Computed values

Crystal & Space group & Case & Method & Remark & Result \\
\hline
RbLaSe₂(11-20) slab & R-3m, #166 & t_film = 17.6 Å & HSE06 & - & surface energy 0.55 J/m2 \\
Hf₃TiS₈ & R-3m, #166 & free-standing 2D crystal, N = 2 layers & HSEsol+SOC & - & theoretical band gap 1.34 eV \\
SrCu2O3 & Cmmm & Sb substituting for Cu, 1 in 12 & r2SCAN & - & density of states within about 0.4 eV of the Fermi level 0.286 states/eV per atom \\
double perovskite barium dysprosium niobate & - & Cl replacing O (ClO), dopant: Cl, 8.33% & r2SCAN & doubtful: the cell isn't fully relaxed & density of states within about 0.4 eV of the Fermi level 0.441 states/eV per atom; spin polarisation near the Fermi level -61.70 %; net spin moment of the cell 9.045 μB; largest spin moment on one atom 4.713 μB \\